Computed values

With HSE06+D3, we obtain for CdCs$_2$GeSe$_4$ (I$\bar{4}$2m, No. 121) a heat of formation of -0.96 eV/atom. With r²SCAN+rVV10, we obtain for In$_5$LiSe$_8$ (P$\bar{4}$2m, No. 111) a heat of formation of -0.77 eV/atom.